| Crystal | Space group | Theory | Magnetic moment [μB/atom] |
|---|---|---|---|
| YbSbO4 | I41/amd | DFT (r2SCAN) | 0.17 |